[DFT-PBEsol] tetragonal Pt5InGa (space group P4/mmm, no. 123): E_form = -0.35 eV atom⁻¹
[vdW-DF3-opt1] monoclinic Hg3Zn2STe4 (space group Cm, no. 8) (remark: doubtful: it includes the strain energy of another functional's geometry): E_form = -0.23 eV atom⁻¹
[DFT-HSE06] tetragonal Cs2AuBr (space group P4/mmm, no. 123): E_form = -1.10 eV atom⁻¹
[optB88-vdW] rhombohedral GeSb2Te4 (space group R3m, no. 160): E_form = -0.11 eV atom⁻¹; vs expt.: GeSb2Te4 (layered tetradymite-like, R-3m): formation enthalpy -79.14 kJ/mol (298 K, silver-saturated, extrapolated from 455-505 K, EMF of galvanic cells)
[DFT-HSE06] monoclinic Nb2Ti2CN3 (space group P2/m, no. 10) (remark: doubtful: it includes the strain energy of another functional's geometry): E_form = -1.26 eV atom⁻¹
[DFT-PBEsol] monoclinic ordered PbSe0.6Te0.4 (space group C2/m, no. 12): E_form = -0.46 eV atom⁻¹
[DFT-HSE06] monoclinic Sr2ThLi2Se5 (space group C2/m, no. 12): E_form = -1.91 eV atom⁻¹
[SCAN+rVV10] ScY2LuO6 (space group P3m1) (remark: doubtful: it includes the strain energy of another functional's geometry): E_form = -3.90 eV atom⁻¹
[vdW-DF] trigonal Zr2CN4 (space group P-3m1, no. 164): E_form = -1.33 eV atom⁻¹
[DFT-r2SCAN] orthorhombic Mg3Te2Se (space group Immm, no. 71): E_form = -1.12 eV atom⁻¹
[PET-OMAD-S+D3(BJ) (machine-learned potential)] triclinic HgHBr (space group P1, no. 1): E_form = -0.32 eV atom⁻¹
[DFT-HSE06] BaLuIn2 (space group P4/mmm): E_form = -0.48 eV atom⁻¹
[DFT-r2SCAN] rhombohedral CaLaSe2 (space group R-3m, no. 166): E_form = -2.24 eV atom⁻¹
[DFT (LDA)] Co4P4SeS3 (space group R3) (remark: doubtful: it includes the strain energy of another functional's geometry): E_form = -0.69 eV atom⁻¹
[r²SCAN+D4] Ga8P7As (space group P3m1): E_form = -0.50 eV atom⁻¹
[SevenNet-l3i5 (machine-learned potential)] tetragonal MnAg2 (space group P4/nmm, no. 129) (remark: not the ground state): E_form = 0.19 eV atom⁻¹
[vdW-DF2] rhombohedral GeBi2SeTe3 (space group R3m, no. 160): E_form = -0.22 eV atom⁻¹
[r²SCAN+D3(BJ)] ZrTeS4 (space group P2/m): E_form = -0.94 eV atom⁻¹
[DFT-PBEsol] Ba4Cd2Bi3As (space group Cm): E_form = -0.83 eV atom⁻¹
[DFT-r2SCAN] orthorhombic Mn6Al2GaSi3 (space group Immm, no. 71): E_form = -0.26 eV atom⁻¹
[rVV10] orthorhombic GaAlTe2Se (space group Cmc21, no. 36): E_form = -0.42 eV atom⁻¹
[DFT-HSE06] orthorhombic CdZn3SeS3 (space group Amm2, no. 38): E_form = -0.87 eV atom⁻¹
[MACE-MPA-0 (machine-learned potential)] orthorhombic CsAuCdTe2 (space group Cmme, no. 67): E_form = -0.63 eV atom⁻¹
[DFT-PBEsol] cubic MgPtSn (space group F-43m, no. 216): E_form = -0.68 eV atom⁻¹